Calculated properties

crystal  symmetry  theory  density ρ [g/cm³]  avg. NN distance rNN [Å]  unit-cell parameter a [Å]  unit-cell edge length c [Å]  average nearest-neighbor distance at the 4-coordinate Mg site [Å]
In2Au4Mg  I4/mmm, No. 139  r2SCAN meta-GGA  12.14  2.790  6.763  6.230  2.755